{"compound": "pristine (010) facet of β-phase Ga2O3", "system": "surface O atom (bonded to 2 Ga, and to Ge of the adsorbate; level with the adsorbate-free surface's top heavy atom) beside reacted GeH4 (split into GeH3 (on O) and H (on Ga)), 0.73 nm⁻² coverage", "method": "HSE06 ΔSCF on r2SCAN+rVV10 geometries", "remark": "its lab check passed, but had no case like this; the surface is metastable, as it has a lower form; other products may be lower", "O 1s binding energy (referenced to the vacuum level of the adsorbate-free surface, calibrated to one measured line) [eV]": 537.02, "O 1s relative binding energy (substrate line set to zero) [eV]": 0.73}
{"compound": "otherwise clean Si0.25Ge0.75(001)-2×1", "system": "band of the bend of SiH bonded to three Ge (2 modes per cell) at the reacting site before the step H* + H* → H2(g) (at neighbouring atoms of two dimers in one row (Si-H and Si-H)), cell covering 2.5 square nanometres", "method": "r2SCAN+rVV10", "remark": "not checked against measurements", "surface-normal component of the infrared intensity per cell [km/mol]": 0.1}
{"compound": "α-cristobalite SiO2(101) with 4.9 single silanols per nm²", "system": "etch step (*CH2)Si(CH3)3 + H2O(g) → *CH3 + Si(CH3)3(OH)(g) (H2O breaking the last Si-C back bond), 1.63 nm² cell", "method": "r2SCAN+rVV10", "remark": "charges from the smooth valence density", "net Bader charge on the C atom involved in the reaction at the transition state [e]": -1.00, "net Bader charge on the Si atom involved in the reaction at the transition state [e]": 2.73, "net Bader charge on the O atom involved in the reaction at the transition state [e]": -1.28, "net Bader charge on the H atom involved in the reaction at the transition state [e]": 0.11}
{"compound": "Mo3Si", "space_group": "Pm-3n, no. 223", "system": "Mn diffusion by exchange with a vacancy, substitutional on the Mo site, paired with V_Mo", "method": "optB86b-vdW on r2SCAN geometries", "magnetic moment of Mn at the transition state [μB]": 0}